Cu3PSe4 (Pmn21), +0.5% biaxial strain in the (100) plane by PBEsol -> E_strain 0.360 meV/atom, average in-plane stress (tensile positive) 0.647 GPa
alpha-MgSO₄, +2.4% uniaxial strain along [010], other dimensions held by PBEsol -> E_strain 2.041 meV/atom, tension-positive uniaxial stress 3.068 GPa
TiO₂-II, -1.5% uniaxial strain along [001] by GFN1-xTB (tight binding) -> E_strain 1.435 meV/atom, tension-positive uniaxial stress -3.360 GPa
GaInP₂ (P3m1), +1% uniaxial strain along [0001] by PBEsol -> E_strain 0.903 meV/atom, tension-positive uniaxial stress 1.427 GPa
C, sheet, +2% uniaxial strain in its plane, at right angles to a shortest lattice vector by non-SCC DFTB+LJ (tight binding) (remark: doubtful: the k-mesh, or the interpolation on it, may be too coarse) -> E_strain 11.57 meV/atom, uniaxial stress (tension positive) 7.279 N/m
Pb5STe4 (I4/mmm), +2% biaxial strain in the (001) plane by PBEsol -> E_strain 9.513 meV/atom, average in-plane stress (tensile positive) 2.277 GPa
SnAuAg (I4/mmm), -3% uniaxial strain along [110] by MACE-MPA-0 (machine-learned potential) -> E_strain 4.154 meV/atom, tension-positive uniaxial stress -2.156 GPa
SnSSe (P3m1), -1.2% biaxial strain in the (0001) plane by CHGNet 0.3.0+D3(BJ) (machine-learned potential) -> E_strain 1.421 meV/atom, average in-plane stress (tensile positive) -0.842 GPa